Simulation summary

- zinc-blende GaN (F-43m): LDA average high-frequency dielectric constant 5.944, n<sub>∞</sub> (orientational average) 2.438, birefringence n<sub>∥</sub> − n<sub>⊥</sub> relative to the optic axis 0.000 [expt.: electronic permittivity = 5.35 (zinc blende, single crystal, 300 K), refractive index = 2.5 (zincblende, at 413 nm)]